Computed values

Q: What does DFT-r2SCAN give for IrCo2Mo2Si4 in Cm?
A: The density is 7.848 g/cc, the avg. NN distance r_NN is 2.368 angstrom, the a-axis length is 12.91 angstrom, the lattice parameter b is 3.941 angstrom, the cell length c is 5.627 angstrom and the angle β between the conventional lattice vectors a and c is 114.7 °.

Q: What does DFT-PBEsol give for InAu2Sb in Pm?
A: The density is 12.26 g/cc, the avg. NN distance r_NN is 2.797 angstrom, the mean nearest-neighbour (NN) distance of antimony for a coordination number of 6 is 2.871 angstrom and the mean nearest-neighbour (NN) distance of indium for a coordination number of 6 is 2.870 angstrom.

Q: What does DFT-r2SCAN give for Co3WTa in Cc?
A: The density is 14.13 g/cc, the avg. NN distance r_NN is 2.373 angstrom, the a-axis length is 5.266 angstrom, the lattice parameter b is 8.239 angstrom, the cell length c is 6.431 angstrom and the angle β between the conventional lattice vectors a and c is 114.1 °.

Q: What does DFT-r2SCAN give for Ni3Mg2LiH9 in P-3m1?
A: The density is 3.782 g/cc, the avg. NN distance r_NN is 1.763 angstrom, the a-axis length is 4.631 angstrom, the cell length c is 5.690 angstrom, the mean nearest-neighbour (NN) distance of lithium for a coordination number of 12 is 2.316 angstrom and the mean nearest-neighbour (NN) distance of magnesium for a coordination number of 12 is 2.320 angstrom.

Task: estimate the DFT-HSE06 result for ordered YTa0.5Nb0.5N2O in Pm.
Answer: density 6.929 g/cc, avg. NN distance r_NN 2.018 angstrom, a-axis length 5.783 angstrom, lattice parameter b 3.641 angstrom, cell length c 6.144 angstrom and angle β between the conventional lattice vectors a and c 90.26 °

Task: estimate the DFT-r2SCAN result for PbInLa6Ge in P-6.
Answer: density 6.913 g/cc, avg. NN distance r_NN 3.212 angstrom, a-axis length 8.603 angstrom, cell length c 4.602 angstrom, mean nearest-neighbour (NN) distance of germanium for a coordination number of 9 3.267 angstrom and mean nearest-neighbour (NN) distance of lead for a coordination number of 9 3.433 angstrom

Task: estimate the DFT-r2SCAN result for Ir4RuSc6 in Immm.
Answer: density 9.671 g/cc, avg. NN distance r_NN 2.755 angstrom, a-axis length 4.568 angstrom, lattice parameter b 6.276 angstrom, cell length c 13.65 angstrom and mean nearest-neighbour (NN) distance of iridium for a coordination number of 8 2.774 angstrom

Task: estimate the DFT-r2SCAN result for AlV2TaNb2 in C2/m.
Answer: density 8.483 g/cc, avg. NN distance r_NN 2.663 angstrom, a-axis length 8.852 angstrom, lattice parameter b 4.945 angstrom, cell length c 5.392 angstrom and angle β between the conventional lattice vectors a and c 124.7 °

Task: estimate the DFT-r2SCAN result for Y2CoNi3Si2Ge2 in I212121.
Answer: density 6.717 g/cc, avg. NN distance r_NN 2.464 angstrom, a-axis length 5.640 angstrom, lattice parameter b 5.645 angstrom, cell length c 19.08 angstrom and mean nearest-neighbour (NN) distance of germanium for a coordination number of 4 2.354 angstrom

Q: What does DFT-r2SCAN give for ordered AlTa0.5Nb0.5O4 in P2?
A: The density is 6.282 g/cc, the avg. NN distance r_NN is 1.893 angstrom, the a-axis length is 4.532 angstrom, the lattice parameter b is 5.453 angstrom, the cell length c is 4.878 angstrom and the angle β between the conventional lattice vectors a and c is 91.63 °.

Task: estimate the DFT-r2SCAN result for IrTaGe in P-43m.
Answer: density 13.17 g/cc, avg. NN distance r_NN 2.597 angstrom, a-axis length 6.081 angstrom and mean nearest-neighbour (NN) distance of iridium for a coordination number of 8 2.635 angstrom

Task: estimate the DFT-PBEsol result for PtNiPd4 in P1.
Answer: density 13.32 g/cc, avg. NN distance r_NN 2.643 angstrom, mean nearest-neighbour (NN) distance of nickel for a coordination number of 11 2.664 angstrom and mean nearest-neighbour (NN) distance of platinum for a coordination number of 11 2.690 angstrom

Q: What does r2SCAN+D3(BJ) give for W3TaS6Se2 in P-6m2?
A: The density is 7.925 g/cc, the avg. NN distance r_NN is 2.451 angstrom and the mean nearest-neighbour (NN) distance of tantalum for a coordination number of 6 is 2.547 angstrom.

Task: estimate the DFT-r2SCAN result for ZrAlNb2C3 in Cm.
Answer: density 6.279 g/cc, avg. NN distance r_NN 2.155 angstrom, a-axis length 10.48 angstrom, lattice parameter b 3.200 angstrom, cell length c 5.465 angstrom and angle β between the conventional lattice vectors a and c 101.2 °

Task: estimate the DFT-r2SCAN result for Mo2V3TiHf in C2/m.
Answer: density 8.761 g/cc, avg. NN distance r_NN 2.618 angstrom, a-axis length 13.06 angstrom, lattice parameter b 4.416 angstrom, cell length c 7.662 angstrom and angle β between the conventional lattice vectors a and c 101.6 °

Q: What does DFT-r2SCAN give for BiAg2SbF8 in I4/mmm?
A: The density is 6.518 g/cc, the avg. NN distance r_NN is 2.361 angstrom, the a-axis length is 5.531 angstrom, the cell length c is 11.63 angstrom, the mean nearest-neighbour (NN) distance of bismuth for a coordination number of 8 is 2.378 angstrom and the mean nearest-neighbour (NN) distance of antimony for a coordination number of 8 is 2.321 angstrom.

Q: What does DFT-r2SCAN give for FeZr2Hf4As2 in Amm2?
A: The density is 10.78 g/cc, the avg. NN distance r_NN is 2.719 angstrom, the a-axis length is 3.499 angstrom, the lattice parameter b is 12.95 angstrom, the cell length c is 7.493 angstrom and the mean nearest-neighbour (NN) distance of zirconium for a coordination number of 2 is 2.555 angstrom.

Task: estimate the DFT-r2SCAN result for Zr3Mo2 in I4/mmm.
Answer: density 7.858 g/cc, avg. NN distance r_NN 2.839 angstrom and mean nearest-neighbour (NN) distance of molybdenum for a coordination number of 8 2.882 angstrom

Task: estimate the r2SCAN+rVV10 result for Pb2Sn2TeSe3 in Cm.
Answer: density 7.205 g/cc, avg. NN distance r_NN 2.832 angstrom, a-axis length 12.61 angstrom, lattice parameter b 8.715 angstrom, cell length c 8.940 angstrom and angle β between the conventional lattice vectors a and c 107.5 °

Task: estimate the DFT-PBEsol result for PuNaKCl6 in Cm.
Answer: density 3.322 g/cc, avg. NN distance r_NN 2.647 angstrom, a-axis length 12.27 angstrom, lattice parameter b 7.221 angstrom, cell length c 7.059 angstrom and angle β between the conventional lattice vectors a and c 123.9 °

When Ir3Nb (L12, Pm-3m) is measured, the density is 18.8 g/cm³.
Q: What does DFT-r2SCAN give for Ir3Nb in P6_3/mmc?
A: The density is 18.75 g/cc, the avg. NN distance r_NN is 2.735 angstrom, the a-axis length is 5.544 angstrom, the cell length c is 4.455 angstrom and the mean nearest-neighbour (NN) distance of niobium for a coordination number of 12 is 2.765 angstrom.

Q: What does DFT-r2SCAN give for Al5RuCuCo2Pt in Cm?
A: The density is 7.344 g/cc, the avg. NN distance r_NN is 2.442 angstrom, the a-axis length is 12.01 angstrom, the lattice parameter b is 4.008 angstrom, the cell length c is 6.869 angstrom and the angle β between the conventional lattice vectors a and c is 123.1 °.

Task: estimate the DFT-r2SCAN result for Bi2Ca2SbPO8 in Cm.
Answer: density 5.380 g/cc, avg. NN distance r_NN 2.045 angstrom, a-axis length 11.26 angstrom, lattice parameter b 3.431 angstrom, cell length c 13.43 angstrom and angle β between the conventional lattice vectors a and c 112.0 °

Q: What does DFT-r2SCAN give for SnTi6ZrSi3 in R3m?
A: The density is 5.235 g/cc, the avg. NN distance r_NN is 2.670 angstrom, the a-axis length is 5.491 angstrom, the cell length c is 21.19 angstrom, the mean nearest-neighbour (NN) distance of tin for a coordination number of 10 is 2.953 angstrom and the mean nearest-neighbour (NN) distance of silicon for a coordination number of 10 is 2.791 angstrom.